r2SCAN+rVV10 gives C7H4CuNS2 (space group I-4, #82) a formation energy of 0.04 eV per atom.

DFT-r2SCAN predicts that SrZn2Al3 (space group P6/mmm) has a formation energy of -0.23 eV per atom.

r2SCAN+rVV10 gives TiNbTe4 (space group P2/m, #10) a formation energy of -0.66 eV per atom.

DFT-r2SCAN predicts that HfNb3C2As2 (space group P3m1, #156) has a formation energy of -0.85 eV per atom.

DFT-r2SCAN gives CaPt2GeSi (space group P4/nmm) a formation energy of -0.92 eV per atom.

DFT-r2SCAN gives V12Al3Ge (space group Pmmm) a formation energy of -0.23 eV per atom.

DFT-r2SCAN predicts that Ti2CrFeIr2Al2 (space group P-4m2, #115) has a formation energy of -0.74 eV per atom.

DFT-r2SCAN predicts that ZrSbSe (space group Immm, #71) has a formation energy of -1.08 eV per atom.

DFT-r2SCAN gives alpha-dicobalt silicide a formation energy of -0.32 eV per atom. As measured, it has a formation enthalpy of -27.6 kcal/mol (298 K, listed as formation energy).

DFT-r2SCAN gives LaCuW2O8 (space group P-1, #2) a formation energy of -2.46 eV per atom.

DFT-r2SCAN predicts that Nb2Te (space group C2/m, #12) has a formation energy of -0.33 eV per atom.

r2SCAN+rVV10 predicts that Cs6PtCl2 (space group Pnnm) has a formation energy of -0.99 eV per atom.